DFT results

* beta-Si3N4 in P63/m, As on Si's site, net spin 1 μB at charge 0 and 0 μB at charge -1, in a metastable form at charge 0: HISS + one-dimensional multiphonon theory with HSE06 coupling (remark: it has rearranged away from the named sites; one charge is never the lowest (negative U); from an extrapolated curve; other routes probably dominate; near or past the s-wave limit, so it only shows fast capture; such values missed their lab check badly, and real capture can be far faster) direct NMP hole capture cross section, 300 K, charge state -1 2.6e-16 cm²
* gaseous OsBr2⁻, quartet, anion of: osmium dibromide: ωB97X-D3(BJ) harmonic vibrational frequency of mode 1 of 4 (ascending order) 61 1/cm, harmonic vibrational frequency of mode 2 of 4 (ascending order) 61 1/cm, harmonic vibrational frequency of mode 3 of 4 (ascending order) 213 1/cm, harmonic vibrational frequency of mode 4 of 4 (ascending order) 254 1/cm